Simulation summary

When a (11-20)-oriented surface of Sm3MnAlS7 in P63 (top layer half a plane of S, then S (out of SmS2), Sm, SmS (out of SmS2), half a plane of S and Sm) is calculated with DFT (r2SCAN) (remark: 4f moments left out), the local magnetic moment of the topmost Mn atoms is 4.00 Bohr magnetons. When a (112)-oriented surface of tetragonal spinel Cu2GeO4 (top layer half a plane of O, then half a plane of Cu, half a plane of O and O) is calculated with DFT (r2SCAN), the local magnetic moment of the topmost Cu atoms is 0.60 Bohr magnetons. When the (01-12) surface of FeGaF6 in R-3 (ending in half a plane of F over 2 F, FeGa, 2 F and 2 F) is calculated with r²SCAN+U, the local magnetic moment of the topmost Fe atoms is 3.89 Bohr magnetons. We ran DFT (r2SCAN) on the (10-1) surface of Ca5CuO6 in C2/m (ending in O over Ca5CuO4) and found that its local magnetic moment of the topmost Cu atoms is 0.58 Bohr magnetons. We ran DFT (r2SCAN) on a (103)-oriented surface of NiPd2 in I4/mmm (top layer NiPd2, then NiPd2) and found that its local magnetic moment of the topmost Pd atoms is 0.23 Bohr magnetons and its local magnetic moment of the topmost Ni atoms is 1.23 Bohr magnetons. We ran r²SCAN+U on a (100)-oriented surface of Y3Ti4O12 in Pnma (top layer 2 O, then Y and O) and found that its local magnetic moment of the topmost Ti atoms is 0.00 Bohr magnetons. We ran DFT (r2SCAN) on the (011) surface of VPd2 in Immm (ending in Pd over V) and found that its local magnetic moment of the topmost V atoms is 1.86 Bohr magnetons. When a (0001)-oriented surface of six-layer hexagonal BaRuO3 (top layer half a plane of Ru, then 3 O) is calculated with DFT (r2SCAN), the local magnetic moment of the topmost Ru atoms is 0.60 Bohr magnetons. We ran DFT (r2SCAN) on a (010)-oriented surface of BaRuO4F in P-1 (top layer O, then O) and found that its local magnetic moment of the topmost Ru atoms is 0.31 Bohr magnetons. We ran DFT (r2SCAN) on a (0001)-oriented surface of Cu2NiMn3O8 in R-3m (top layer half a plane of Ni, then Cu) and found that its local magnetic moment of the topmost Ni atoms is 1.31 Bohr magnetons and its local magnetic moment of the topmost Mn atoms is 2.59 Bohr magnetons. We ran r²SCAN+U on a (01-12)-oriented surface of Rb2Nb6VCl18 in R-3 (top layer Rb, then Cl) and found that its local magnetic moment of the topmost V atoms is 2.47 Bohr magnetons. We ran DFT (r2SCAN) on a (001)-oriented surface of Mn5Ga2B2 in Cmce (top layer half a plane of MnGa2, then B) and found that its local magnetic moment of the topmost Mn atoms is 3.92 Bohr magnetons. When the (10-11) surface of Zr3Ru4Sb in R-3m (ending in half a plane of Sb over Ru) is calculated with DFT (r2SCAN), the local magnetic moment of the topmost Ru atoms is 0.00 Bohr magnetons. When a (100)-oriented surface of Sc5ZrIn6 in Immm (top layer Sc5ZrIn6, then Sc5ZrIn6) is calculated with DFT (r2SCAN), the local magnetic moment of the topmost Sc atoms is 0.12 Bohr magnetons and the local magnetic moment of the topmost Zr atoms is 0.67 Bohr magnetons. We ran DFT (r2SCAN) on a (10-11)-oriented surface of LiSr3RuO6 in R-3c (top layer half a plane of LiSr, then O) and found that its local magnetic moment of the topmost Ru atoms is 1.35 Bohr magnetons. When a (110)-oriented surface of Ba5Ir2O10 in C2221 (top layer half a plane of Ba4O2, then O) is calculated with DFT (r2SCAN), the local magnetic moment of the topmost Ir atoms is 0.65 Bohr magnetons. We ran DFT (r2SCAN) on a (112)-oriented surface of CePdIn4 in Cmcm (top layer In, then Pd and CeIn2) and found that its local magnetic moment of the topmost Ce atoms is 1.07 Bohr magnetons. When a (100)-oriented surface of A15 Cr3Ge (top layer half a plane of Cr, then Cr2Ge) is calculated with DFT (r2SCAN), the local magnetic moment of the topmost Cr atoms is 3.49 Bohr magnetons. When a (111)-oriented surface of AgCr2S4 in Fd-3m (top layer half a plane of Cr, then Ag) is calculated with DFT (r2SCAN), the local magnetic moment of the topmost Cr atoms is 2.79 Bohr magnetons. We ran r²SCAN+U on the (001) surface of Co2V2O5(SeO3)2 in P21/m (ending in 2 O over Se) and found that its local magnetic moment of the topmost Co atoms is 2.62 Bohr magnetons. We ran r²SCAN+rVV10 on the (010) surface of C30H26Cu3N4O10 in P-1 (ending in H (out of 4 H) over half a plane of H, C, C, half a plane of H, C, 3 H (out of 4 H) and C) and found that its local magnetic moment of the topmost Cu atoms is 0.64 Bohr magnetons. We ran DFT (r2SCAN) on a (010)-oriented surface of BaVS3 in Cmc21 (top layer S, then Ba) and found that its local magnetic moment of the topmost V atoms is 0.89 Bohr magnetons. When a (101)-oriented surface of SrCu2(SeO3)2Cl2 in P21 (top layer Cl, then CuCl, SeO and SrO) is calculated with DFT (r2SCAN), the local magnetic moment of the topmost Cu atoms is 0.61 Bohr magnetons. When a (100)-oriented surface of Cu(IO3)2 in P21 (top layer O, then O and O) is calculated with DFT (r2SCAN), the local magnetic moment of the topmost Cu atoms is 0.65 Bohr magnetons.